DFT results

| compound | symmetry | case | method | result |
|---|---|---|---|---|
| BiCrS3 | P-1 | - | rVV10 | largest local magnetic moment (spin contribution) 2.855 μ_B |
| K6O2ClBr | Cmmm | neutral He interstitial, 30-atom cell | hybrid DFT (HSE06) | calculated widest band gap in the vicinity of the Fermi level 2.375 eV; calculated energy of the lowest unoccupied state relative to the highest occupied state 2.375 eV |